Calculated properties

According to PBEsol (partly with r2SCAN force constants) + T-matrix, the point defect Ge_B in c-BAs (defect charge of +1) (remark: not checked against measurements; from a small supercell, whose images affect the defect strongly) has a lowest resonant phonon-scattering frequency (sharp or broad, from the scattering phase shifts) of 3.6 THz. According to BEEF-vdW on rev-vdW-DF2 geometries, an ordered monolayer of the amine C4H11N (R-NH2 → RNH2*, R = butyl) on clean Ni(111) (4.81 molecules/nm², 1 per cell) (remark: not checked against measurements) has a reaction energy per molecule (from the uncoated surface and the gas, negative if favourable) of -0.70 eV and a work function of the uncoated surface of 5.28 eV. At the transition-state theory on RPBE//r2SCAN+rVV10 level, the ligand transfer F* + SiCl4 → Cl* + SiFCl3, which hands Cl to the added Zn atom (originally bonded to 5 F) on (110) surface of ZnF2 with one extra ZnF2 unit (A = 1.65 nm² per surface cell) (remark: r2SCAN+rVV10 missed its lab check on barriers; a barrierless path may exist) shows a log10 of the rate of crossing the barrier in s⁻¹ (from the gas at 1 Torr, per free site, 350 °C) of -2.9. At the ωB97X-D3(BJ) level, the TS of the protolysis Sn(CH3)4(g) + CH3SH(g) → Sn(CH3S)(CH3)3(g) + CH4(g) (on the singlet potential energy surface) shows a H-C distance (forming bond) of 1.38 Å and a H-C Mayer bond order (forming bond) of 0.41. At the r2SCAN with a full core hole level, an O atom (neighbours Ga at 1.81 Å (which has 4 O), In at 2.09 Å (5 O), Zn at 2.18 Å (5 O), In at 2.41 Å (5 O)) in low-density a-InGaZnO4 (ρ = 4.75 g/cm³) (quenched sample no. 8, free of defects, convolved with a 1 eV broadening function, energies calibrated on the observed peak of ZnO) (remark: such values missed their lab check; a learned potential made the glass) shows an onset of the O K-edge absorption (where the cross-section reaches 0.25 Mb) of 531.95 eV, a centroid of the O K-edge absorption (over 528 to 548 eV) of 538.44 eV, a peak energy of the O K-edge absorption (1st of 2 peaks) of 534.6 eV and a peak energy of the O K-edge absorption (2nd of 2 peaks) of 538.7 eV. According to PBE0-D3(BJ) on r2SCAN+rVV10 geometries, the reaction Al-O + NH3 → Al-NH2 + H-O of one molecule with one Al-O bond in Al2SiO5 (amorphous) (bond with the minimum transition-state energy among those sampled) (remark: barely checked against measurements; a learned potential made the glass; probably about 0.2 eV too low, to judge by coupled cluster on molecules; the search is unsure in glasses with a metal; the attacked bond doesn't fully break; includes the molecule's move from another atom, where it may react more easily) has an activation barrier (from the molecule's lowest state beside the bond) of 1.36 eV. At the HSE06 level, arsenic atom replacing selenium in a free-standing 1T-SnSe2 monolayer (remark: the same atoms are lower as another defect; one charge is never the lowest in HSE06 (negative U); such values missed their lab check) shows a transition level above valence band (+1/0) of 1.15 eV, a transition level below conduction band (+1/0) of 0.38 eV and a transition level relative to the vacuum level (+1/0) of -5.43 eV. At the RPBE level, the defect formed when N substituted on the Al site rearranges in AlRu (Pm-3m) (remark: not checked against measurements; a host atom left its site as it relaxed) shows a formation energy relative to that of N's most stable site (extreme Ru-rich limit, where a native defect costs no energy) of 1.42 eV, a formation energy relative to that of N's most stable site (extreme Al-rich limit, where a native defect costs no energy) of 2.46 eV and a formation energy relative to that of N's most stable site (chemical potentials midway between their two extremes) of 1.94 eV. At the PBEsol level, the In impurity on the (111) surface of Rh (Fm-3m) (substitutional In in the topmost Rh layer midway between close-packed steps (type B, triangular microfacet), In–In spacing 8.0 Å in the step direction, unreconstructed vicinal (332) with 12.3 Å terraces) shows a height above the unrelaxed terrace of 0.39 Å and a shortest In-Rh distance of 2.75 Å. At the binary-encounter-Bethe (BEB) theory on G0W0 levels//ωB97X-D3(BJ) level, gaseous BF(OH2) (name: aquafluoroboron) (remark: not checked against measurements) shows a total electron-impact ionization cross section at 100 eV of 5.48 Å², a total electron-impact ionization cross section at 200 eV of 4.67 Å², a total electron-impact ionization cross section at 500 eV of 2.92 Å² and a total electron-impact ionization cross section at 1000 eV of 1.82 Å². According to harmonic transition-state theory on optB88-vdW//rev-vdW-DF2, the reaction Co(acac)2* → Co(CH3C(O)CHC(CH2)O)(acac)* + H* on Co/Si-terminated CoSi(100) precovered with 6.4 Cl per nm² (1.56 nm² cell, acac: acetylacetonate) (remark: the same calculation in rev-vdW-DF2 missed its lab check on clean surfaces' barriers; may be too fast, as any rise to the separated fragments isn't counted) has a log10 of the forward rate constant in s⁻¹ (200 °C) of -5.3, a log10 of the forward rate constant in s⁻¹ (300 °C) of -2.4 and a log10 of the forward rate constant in s⁻¹ (400 °C) of -0.3. According to r2SCAN+rVV10, O3 adsorbed on GaN(10-10), with one NH2 on each top Ga and one H on each top N (coverage 1.01 per nm², reacted: split into NOH2 (with NH2 from the surface, unbound) and O2 (on Ga), 1 O-O bond opened) (remark: not checked against measurements; other products may be lower) has a reactive adsorption energy from the gas (negative if exothermic) of -1.66 eV. According to r2SCAN, a Ga atom (bonded to 5 O; 3.54 Å from the defect) at an O vacancy holding one H (charge -1; as H on metal; the missing O was bonded to 3 Ga; nearest metals Ga at 1.4 Å, Ga at 1.9 Å, Ga at 2.0 Å, Ga at 3.2 Å and Ga at 3.5 Å) in amorphous indium gallium oxide with an atomic In:Ga ratio of 1:5 (remark: such values missed their lab check; a learned potential made the glass; metals trap two of the electrons, and in HSE06 such forms are almost never as stable as charge +1) has a quadrupole coupling C_Q of ⁷¹Ga of 22.9 MHz and a field-gradient asymmetry η of 0.09. According to HSE06-D3(BJ)//r2SCAN+rVV10, the reaction O-H* + Ni(iPr-amd)2 → O-Ni(iPr-amd)* + HiPr-amd (first ligand exchange; iPr-amd = N,N'-diisopropylacetamidinato) on hydroxylated α-Al2O3(0001), with 15.3 bridging OH per nm² (1.37 nm² cell) (remark: not checked against measurements) has an adsorption energy before reaction (negative if bound) of -1.44 eV, a reaction energy (from the separated reactants to the separated products) of -0.30 eV, a reaction energy (from the separated reactants to the separated products, at the best site found) of -0.82 eV, a reaction energy (from the separated reactants to the adsorbed products, before desorption) of -1.51 eV and a desorption energy of the gaseous product of 1.21 eV. At the level of a mean-field microkinetic model on optB88-vdW//rev-vdW-DF2 (worse than guessing on published processes), thermal atomic layer deposition of Ir on Ir(111) using Ir(CH2CHCH2)(CO)3, O3 and H2, pulsed in that order (doses: 10 Pa for 2 s then 100 Pa for 10 s then 100 Pa for 10 s, with 5 s purges) (remark: this model missed its lab check; the model has no sink for the precursor's carbon, so any that stays limits growth; unlimited, CVD-like growth from an endless supply of gas, with solid C favoured; not yet steady) shows a net Ir growth per cycle (100 °C) of 3.1 atoms/nm². At the r2SCAN on an unrelaxed geometry taken from a crystal level, gaseous Pt(C9H12F6NO2)2 (C9H12F6NO2 has SMILES COCCN=C(C)CC([O-])(C(F)(F)F)C(F)(F)F) (from the crystal with space group P-1, 1 formula unit per primitive cell, hypothetical packing copied from the Pd analogue) shows an energy of the S = 1 state relative to the S = 0 state of 258 kJ/mol. At the LAK on r2SCAN geometries level, an O atom (bonded to 2 In and 2 Zn; 2.78 Å from the defect) at an O vacancy holding two H (charge 0; as two H on metals; the missing O was bonded to 1 In and 3 Zn; nearest metals In at 2.0 Å, Zn at 2.1 Å, Zn at 2.1 Å, Zn at 2.3 Å and In at 3.3 Å) in amorphous indium zinc oxide with an atomic In:Zn ratio of 1:3 (remark: such values missed their lab check; a learned potential made the glass) shows a quadrupole coupling C_Q of ¹⁷O of 1.96 MHz. At the HSE06 on r2SCAN+rVV10 geometries level, antipolar orthorhombic (Pbca) ZrO2 with N on 1.56% of the anion sites and H on 1.56% of the anion sites (fully relaxed Zr32O62NH supercell) (remark: not checked against measurements) shows a calculated band gap (counting any defect levels) of 4.85 eV. At the r2SCAN ΔSCF level, a Ga atom (neighbours O at 1.83, 1.85, 1.89 and 1.91 Å; nearest metal Ga at 3.04 Å; 3.76 Å from the defect) at an O vacancy (charge +2; the missing O was bonded to 1 In and 2 Ga; nearest metals In at 2.1 Å, Ga at 2.2 Å, Ga at 2.4 Å, Ga at 3.0 Å and Ga at 3.7 Å) in amorphous indium gallium oxide with an atomic In:Ga ratio of 1:2 (remark: not checked against measurements; a learned potential made the glass; includes a lasting rearrangement of the glass; without the cell's charged background, about 0.2 eV higher per unit of positive charge) shows a core-level Ga 2p binding-energy shift (relative to its element's mean in the defect-free film) of 0.47 eV. At the HSE06 ΔSCF on r2SCAN+rVV10 geometries level, a C atom (bonded to 3 H and Al; one of 2 alike) of intact adsorbed AlMe2Cl on bare (001) surface of monoclinic HfO2 (at a coverage of 0.95/nm²) (remark: not checked against measurements; the surface is metastable, as it has a lower form; a bond of the surface opens) shows a core-level C 1s binding-energy shift (relative to C bonded to 3 H and Al in gaseous AlMe2Cl) of -1.56 eV. At the r2SCAN+rVV10 level, NaCl-type AlN with 12.5% Be and 12.5% Zr substitution on the cation sublattice (σ = 0, single SQS configuration, Al36Be6Zr6N48) shows an effective coordination number of Al of 5.8, a mean bond length of Al of 2.032 Å, an effective coordination number of Zr of 5.7, a mean bond length of Zr of 2.148 Å, an effective coordination number of Be of 3.0 and a mean bond length of Be of 1.734 Å. At the r2SCAN+rVV10 level, a parallel-plate capacitor of wurtzite-type Al0.67Sc0.33N(0001) with both Mo(110) plates grounded (8 cation planes thick, ordered alloy with zigzag chains of the rarer cation, bcc Mo strained to fit the film, single domain, with Mg in place of all the outermost cations at its top interface, polarized away from the top interface) (remark: the same calculation in HSE06 missed its lab check) shows an electron barrier (interface that the polarization points away from) of 1.67 eV, an electron barrier (interface that the polarization points toward) of 1.32 eV, a hole barrier (interface that the polarization points away from) of 1.52 eV and a hole barrier (interface that the polarization points toward) of 1.88 eV. According to harmonic transition-state theory on RPBE//rev-vdW-DF2, the dissociation of adsorbed SiBrI2 to adsorbed SiI2 and Br on Sc/Si-terminated ScSi(010) (unit cell with c < a < b) (remark: the saddle is mainly another motion than the bond's breaking; a reactant or product has no intact minimum; further bonds break past the saddle) has a log10 of the forward rate constant in s⁻¹ (200 °C) of 12.2, a log10 of the forward rate constant in s⁻¹ (300 °C) of 12.2 and a log10 of the forward rate constant in s⁻¹ (400 °C) of 12.3. According to optB88-vdW//rev-vdW-DF2, CH3CH2I(ads) → CH2CH2I(ads) + H(ads) on Ru(0001) with 1.3 nm⁻² of preadsorbed 2,3-dimethylbutadiene (1.59 nm² cell, dmbd: 2,3-dimethylbutadiene) (remark: the same calculation in rev-vdW-DF2 missed its lab check on clean surfaces' barriers; a reactant or product has no intact minimum; the clean surface's cell may differ in width; the clean surface's value is doubtful; further bonds break past the saddle) has an energy of the transition state less that on the clean surface, both relative to the gas of 0.13 eV.